Computed values

tetragonal HfAgGe2 (P4/nmm, No. 129) was studied in r²SCAN, where its lattice parameter a equals 3.844 angstrom and its length of lattice vector c equals 9.602 angstrom.
Within r²SCAN, a Hg dopant on a Ga site (HgGa) (site 5 of 5) in monoclinic InGa5As3Sb3 (Pm, No. 6) (1 out of 10) is found to have a lattice parameter a of 7.332 angstrom, a lattice constant b of 4.236 angstrom, a length of lattice vector c of 10.47 angstrom, an average bond length at the dopant site (4 nearest neighbors) of 2.675 angstrom and a lattice volume change on a per-atom basis of 1.148 %.
orthorhombic Sc7AlN8 (Pmmm, No. 47) was studied in r²SCAN, where its lattice parameter a equals 3.148 angstrom, its lattice constant b equals 6.289 angstrom and its length of lattice vector c equals 8.908 angstrom.
Pt3Cu7 (C2/m) was studied in r²SCAN, where its lattice parameter a equals 13.36 angstrom, its lattice constant b equals 3.751 angstrom, its length of lattice vector c equals 5.217 angstrom, its theoretical density equals 13.45 g cm⁻³, its ⟨d_NN⟩ equals 2.567 angstrom and its cell angle beta (conventional cell) equals 103.3 degrees.
orthorhombic Ta2NbVN4 (Pmm2, No. 25) was studied in r²SCAN, where its lattice parameter a equals 2.905 angstrom, its lattice constant b equals 5.647 angstrom and its length of lattice vector c equals 5.018 angstrom.
Within r²SCAN, hexagonal Au2Ag7 (P-62m, No. 189) is found to have a lattice parameter a of 8.031 angstrom and a length of lattice vector c of 2.822 angstrom.
helvine (Be3Mn4Si3O12S) was studied in HSE06 (remark: not the ground state), where its lattice parameter a equals 8.292 angstrom, its theoretical density equals 3.233 g cm⁻³, its ⟨d_NN⟩ equals 1.741 angstrom and its mean separation ⟨d⟩ between sulfur and its 4 closest neighbors equals 2.462 angstrom. Experiment gives Be3Mn4Si3O12S (P-43n) a = 8.29 Å (helvite, approximate, natural mineral) and a density of 3.32 g/cm³ (helvite).
An In dopant on a Zr site (InZr) in monoclinic ZrNbNO3 (P21, No. 4) (1 out of 4) was studied in HSE06, where its lattice parameter a equals 5.058 angstrom, its lattice constant b equals 5.098 angstrom, its length of lattice vector c equals 5.338 angstrom, its average bond length at the dopant site (7 nearest neighbors) equals 2.230 angstrom and its lattice volume change on a per-atom basis equals 1.211 %.